At the GGA-PBE level, YAlO3 [I4/mcm] shows an enthalpy of formation of -3.24 eV/atom. In the lab, YAlO3 (perovskite, Pnma) shows a formation enthalpy of -1813.4 kJ/mol (298 K). According to r²SCAN, Y4AgHg2In intermetallic [R-3m] has an enthalpy of formation of -0.54 eV/atom. According to SevenNet-0 (machine-learned potential), BaSnS2 [P21/c] has an enthalpy of formation of -1.32 eV/atom. At the SCAN level, the copper gallium aluminum oxide Cu2GaAlO4 [P-3m1] (remark: doubtful: it includes the strain energy of another functional's geometry) shows an enthalpy of formation of -1.94 eV/atom. At the LDA level, the indium yttrium aluminum nitride InYAl4N6 [Cm] (remark: doubtful: it includes the strain energy of another functional's geometry) shows an enthalpy of formation of -1.36 eV/atom. At the SevenNet-0 (machine-learned potential) level, NiCoIn intermetallic [P3m1] shows an enthalpy of formation of 0.06 eV/atom. At the GGA-PBE level, Sn2HfSiO8 [C2] shows an enthalpy of formation of -2.16 eV/atom. At the RPBE level, NiCu3 [R-3m] (remark: doubtful: it includes the strain energy of another functional's geometry) shows an enthalpy of formation of 0.02 eV/atom. At the MACE-MPA-0 (machine-learned potential) level, Al3Ta2N3O4 [I-4m2] shows an enthalpy of formation of -1.51 eV/atom. According to r²SCAN, the cadmium antimonide CdSb [P63mc] (remark: doubtful: it includes the strain energy of another functional's geometry) has an enthalpy of formation of 0.13 eV/atom. In the lab, CdSb (Pbca) shows a formation enthalpy of -15.1 kJ/mol (298 K). At the PET-MAD-S 1.6 (machine-learned potential) level, the scandium aluminum nitride ScAl3N4 [Cm] shows an enthalpy of formation of -1.64 eV/atom. At the MACE-MPA-0 (machine-learned potential) level, the niobium selenide NbSe2 [I41/a] (remark: doubtful) shows an enthalpy of formation of -0.64 eV/atom.